Computed values

Bi₂TeSe₂ in Cm by r2SCAN+D3(BJ) → shear modulus (Hill average) 16.14 GPa, Young's modulus (Hill average) 41.14 GPa, energy of mixing from Bi2Te3 and Bi2Se3 in the R3m structure -3.281 meV/atom, Poisson's ratio (Hill average) 0.275